{"compound": "rutile SnO2", "space_group": "P42/mnm", "system": "Mo on Sn's site, net spin 1 μB at charge +1 and 2 μB at charge 0", "method": "r2SCAN", "remark": "one charge would lose its carrier to a band; this method missed its lab check", "donor level (+1/0) above Ev [eV]": 2.01, "donor level (+1/0) below Ec [eV]": -0.24}
{"compound": "a free-standing (001) film of 6 cation layers cut from monoclinic (P21/c) ZrO2", "system": "2×1 cell, bare, doped with 2 Al for Zr and 1 O vacancy per 54 Å² cell, dopants in the middle layers", "method": "r2SCAN on r2SCAN+rVV10 geometries", "remark": "not checked against measurements; the doped film is only metastable", "Al solution energy referenced to α-Al2O3 and m-ZrO2 [eV per Al]": 1.087, "absolute difference in vacuum-level step between the doped and undoped films [eV]": 0.01}
{"compound": "OH⁻-mediated Sc–N bond scission in the ScN model cluster ScF2(H2O)-NHSc(OH)2(H2O) in water", "system": "microsolvated by 3 additional H2O, c(etchant) = 1 mol/L, bond hydrolysis", "method": "LC-ωPBE-D3(BJ)/SMD//B3LYP-D4", "remark": "this method missed its lab check; the metal has fewer neighbors than in many solids, so may react far more easily than its film; the metal may hold too few waters; ωB97M-V's barriers on metals are below measured ones; forms with a further bridge, which can be much lower, were left out", "Gibbs free energy barrier at 25 °C (largest rise from the reactants or any preceding minimum) [kJ/mol]": 46.6, "log10 of the Eyring rate constant per bond (s⁻¹) at 25 °C and 1 M etchant": 4.6}
{"compound": "amorphous Ga2O3", "system": "O atom (bonded to 3 Ga at 1.80 to 1.99 Å), defect-free, quenched sample 7", "method": "HSE06 on r2SCAN geometries", "remark": "such values missed their lab check; a learned potential made the glass", "¹⁷O NMR quadrupolar coupling parameter C_Q [MHz]": 4.02}
{"compound": "interfacial As dangling bond (two Ga and one As back-bond) in Al2O3 on As-terminated GaAs(001)", "system": "1.2 Å into the GaAs from interface 1, the upper As-terminated (001) face of GaAs against Al2O3, total charge 0, reaction: among the atoms of As• + HCl, a step that breaks Cl-H and forms As-H", "method": "HSE06", "remark": "one path at one site in one model; not checked against measurements", "total-energy change from initial to final state [eV]": -1.75}
{"compound": "B on Si's site near the interface of SiO2 on Si(001) (model 2)", "system": "0.6 Å into the amorphous SiO2 from interface 1", "method": "r2SCAN", "remark": "one site in one model; the same calculation in HSE06 missed its lab check", "E(+1/0) − EV, with EV of Si [eV]": 0.01, "E(0/-1) − EV, with EV of Si [eV]": 0.70}
{"compound": "gallium(III) nitride", "system": "pair made of a Sc dopant on a Ga site and an O dopant on a N site (Sc_Ga–O_N), most favourable atomic arrangement for each defect charge", "method": "r2SCAN", "remark": "not checked against measurements", "lowest principal value of the elastic dipole tensor for q = +1, EF = E_VBM (positive = expansive) [eV]": 2.7, "middle eigenvalue of the elastic dipole tensor, charge state +1, EF at the valence band maximum (positive for lattice expansion) [eV]": 8.8, "elastic dipole tensor, max. principal value (q = +1, EF at VBM, > 0 for expansion) [eV]": 10.5}
{"compound": "MgO(100), clean surface", "system": "band of the antisymmetric deformation of CH3 bonded to Mg and Si (mixed with the antisymmetric deformation of CH3 bonded to N; antisymmetric deformation of CH3 bonded to Si; 3 modes per cell) at the reacting site after the step SiMe3(NMe2) → SiMe3* + NMe2*, simulation cell of 1.4 nm²", "method": "r2SCAN+rVV10", "remark": "the product may have lower forms", "relative contribution of the named vibration to the band [%]": 61}
{"compound": "OH-terminated m-ZrO2(-111) (4.5 bridging OH nm⁻²)", "system": "C atom (bonded to 3 H and C; one of 4 alike) of intact adsorbed Si(OEt)4, θ = 0.75 nm⁻²", "method": "PBEsol ΔSCF on r2SCAN+rVV10 geometries", "remark": "not checked against measurements; a bond of the surface opens", "C 1s XPS binding-energy shift relative to C bonded to 3 H and C in gaseous TEOS [eV]": -0.51}
{"compound": "Mo_i in amorphous Ge2As3Se5", "system": "average of the lowest-energy sites of the cells", "method": "r2SCAN", "remark": "not checked against measurements; a learned potential made the glass; the guest binds to a flaw of the glass in some cells; charge or spin leaves the guest in some cells; inside a band", "transition level (+4/+3) above Ev [eV]": -0.67}
{"compound": "gaseous ZnF(OH)", "system": "name: fluoro(hydroxo)zinc", "method": "binary-encounter-Bethe (BEB) theory on G0W0 levels//ωB97X-D3(BJ)", "remark": "not checked against measurements", "electron energy at which the ionization cross section peaks [eV]": 116}
{"compound": "reaction AlCpI* → AlI* + (Cp)* on Al/Cu-terminated η2-CuAl(001) (axes b < c < a)", "method": "r2SCAN+rVV10//rev-vdW-DF2", "remark": "the same calculation in rev-vdW-DF2 missed its lab check; an adsorbate has partly split; the saddle has no imaginary mode on a rigid slab", "activation energy from the adsorbed reactant [eV]": 0.48}